Simulation summary

DFT (r2SCAN) run on Ba3Ho4O9 (P-6) (remark: 4f moments left out) finished: net magnetic moment = 0.0 μB/atom
r2SCAN+rVV10 run on C4FTa3Ti2 (P3m1) finished: net magnetic moment = 0.0 μB/atom
DFT (r2SCAN) run on BaPd2Zn3 (Cmcm) finished: volume = 20 Å³/atom
hybrid DFT (HSE06) run on BiCl3F3Lu (P-6) finished: volume = 18 Å³/atom
DFT (r2SCAN) run on F4MnNa (P2/c) finished: theoretical least direct gap = 1.91 eV
DFT (r2SCAN) run on Fe2O6U (P2_1/c) finished: volume = 13 Å³/atom
r2SCAN+rVV10 run on AuCsTe (P6_3/mmc) finished: formation energy = -0.8 eV/atom
DFT (r2SCAN) run on ZnCoSeS (I212121) finished: largest atomic moment = 2.27 μB, magnetisation = 0.00 T, lead of parallel spins over the best other order = -114 meV per magnetic atom